Calculated properties

compound	symmetry	case	theory	remark	result
La2MgGe2	P4/mbm	neutral La_{Mg} defect, vs. pure elements, 30 atoms/cell	DFT-HSE06	doubtful: it includes the strain energy of another functional's geometry	formation energy 0.49 eV
TiAgCuAl9	P4mm	neutral Al vacancy (next to 2 Ag, 8 Al and 2 Cu), 24-atom cell	DFT-HSE06	-	density of states within about 0.4 eV of the Fermi level 0.329 states/eV per atom
MoP	P3m1	K_{Mo} defect, 1 out of 18	DFT-PBEsol	-	lattice constant a 3.238 Å; lattice constant c 3.196 Å; mean distance from the doped site to its 6 nearest neighbours 2.599 Å; change in volume per atom 2.679 %
PdAu3Cu4Sn4	I4mm	-	DFT-PBEsol	-	volume 17.5 Å³/atom
FeNi4Zn3	P4/mmm	Pt substituting for Ni (next to 4 Ni and 8 Zn), 25% Pt	DFT-PBEsol	-	density of states within about 0.4 eV of the Fermi level 0.555 states/eV per atom; spin polarisation near the Fermi level -37.80 %; net spin moment of the cell 3.559 μB; largest spin moment on one atom 2.770 μB
Y2MgF8(110) slab	C2/m	11.0 Å thick layer	HISS	doubtful: it includes the strain energy of another functional's geometry	surface energy 1.10 J/m2
RhIrGe4	Fddd	Al_{Ge} defect, 1 out of 16	DFT-r2SCAN	-	density of states within about 0.4 eV of the Fermi level 0.402 states/eV per atom
Hf2ZnSi	-	(010) film, about 9 Å thick (on the ordered crystal's own axes)	HSE03	-	calculated band gap 0.00 eV
Ni6AuIn4Bi	P-6m2	Pb substituting for In (site 2 of 3), 1 in 12	PET-OMat-S (machine-learned potential)	-	substitution energy 0.48 eV
Zr2S3(010) slab	C2/m	21.4 Å thick layer	DFT-r2SCAN	-	mean distance to the nearest neighbour 2.522 Å; distance between the film's outermost nuclei 20.10 Å; shortest distance between two atoms 2.450 Å
Ir2Cr	P-62m	-	DFT-PBEsol	-	volume 13.2 Å³/atom
Zn4AuHf(11-20) slab	P6/mmm	8.6 Å thick layer	DFT-HSE06	-	density of states within about 0.2 eV of the Fermi level 0.367 states/eV per atom
Cs2GeI4	I4/mmm	-	r²SCAN+rVV10	-	calculated widest gap near the Fermi level 1.129 eV; calculated gap between filled and empty levels 1.129 eV
Zn4NiRh3	P4/mmm	Pd_{Ni} defect, 1 out of 4	DFT-r2SCAN	-	lattice constant a 2.975 Å; lattice constant c 11.78 Å; mean distance from the doped site to its 8 nearest neighbours 2.567 Å; change in volume per atom 1.166 %
zero-dimensional perovskite Cs4PbBr6	R-3c	In substituting for Pb, 1 in 4	DFT-r2SCAN	-	substitution energy 0.97 eV
Ir2WTi3	-	(110)-oriented film, ~9 Å thick ({110} of the parent cubic lattice), outermost Ir replaced by Co	DFT-r2SCAN	-	work function 4.35 eV
Ir2Co5	C2/m	-	DFT-r2SCAN	-	volume 12.2 Å³/atom
Mn2YSi2(100) slab	I4/mmm	3.8 Å thick layer	DFT-PBEsol	doubtful	spin polarisation near the Fermi level -27.64 %
HfSn4SSe9	Cm	sheet, 1 layer	HSE06+D3	-	mean distance to the nearest neighbour 2.663 Å; height between the outermost atoms 3.323 Å; lattice constant a 3.780 Å; lattice constant b 32.83 Å
Zn3PtBa(010) slab	Cmc21	12.0 Å thick layer	DFT-r2SCAN	-	surface energy 0.62 J/m2
CuIr(100) slab	C2/m	10.7 Å thick layer	r²SCAN+SOC	-	surface energy 1.91 J/m2
Fe11Si5	Pm-3m	Sn substituting for Fe (next to 8 Fe), 9.09% Sn	DFT-PBEsol	-	density of states within about 0.4 eV of the Fermi level 0.654 states/eV per atom; spin polarisation near the Fermi level 34.19 %; net spin moment of the cell 8.215 μB; largest spin moment on one atom 2.631 μB
CoMnO3	R-3	-	PBEsol+DMFT	-	largest lasting moment of a d shell in the paramagnet 2.955 μB; largest instantaneous moment of a d shell 3.133 μB
Ni7Pt3	C2/m	-	PBEsol+DMFT	-	calculated band gap 0.00 eV